## intermetallic Cu2AgZn in #123
PET-OMat-S (machine-learned potential) results
incompressibility: 111 GPa

## FeSi-type RuSi in P213, -3% uniaxial strain along [001]
DFT-PBEsol results
lowest zone-center optical phonon frequency (negative if imaginary): 159.1 cm^-1

## Nb2CN in #59
DFT-PBEsol results
formation energy per atom: -0.92 eV per atom

## In2NP in #156, -1.5% biaxial strain in the (0001) plane
DFT-PBEsol results
lowest zone-center optical phonon frequency (negative if imaginary): 37.80 cm^-1

## intermetallic NbGa in #63, -1.5% biaxial strain in the (010) plane
DFT-HSE06 results
calculated bandgap energy: 0.00 eV

## In3Ga4SbAs6 in #8
GFN1-xTB (tight binding) results
average volume per atom: 25.1 Å3/atom

## β-Sn, +1.5% uniaxial strain along [110]
GFN1-xTB (tight binding) results
strain energy per atom: 1.230 meV per atom
longitudinal stress in uniaxial tension (+) or compression (−): 1.134 GPa

## Sc4N3 (scandium nitride) in #139
optB88-vdW results
remark: doubtful: it includes the strain energy of another functional's geometry
formation energy per atom: -1.93 eV per atom

## Hf4CN in #119
PET-OMAD-S (machine-learned potential) results
incompressibility: 163 GPa

## FrRb2TaO4 (francium rubidium tantalum oxide) in #121, +1% biaxial strain in the (001) plane
DFT-HSE06 results
calculated lowest direct band-gap energy E_dir: 4.804 eV

## intermetallic Mo2Zn in #164
DFT-PBEsol results
calculated bandgap energy: 0.00 eV

## CTiV in #156, 1 + 1 superlattice
DFT-HSE06 results
calculated bandgap energy: 0.00 eV

## BaTiWO6 (barium titanium tungsten oxide) in #149
MS1 results
formation energy per atom: -2.86 eV per atom

## CsKBe2Br6 (cesium potassium beryllium bromide) in #8
DFT-HSE06 results
calculated lowest direct band-gap energy E_dir: 5.752 eV

## NaLiSrBr4 in Cm
DFT-HSE06 results
calculated bandgap energy: 5.41 eV

## Cr2Fe3CoGa2C2 in #69
DFT-r2SCAN results
formation energy per atom: 0.02 eV per atom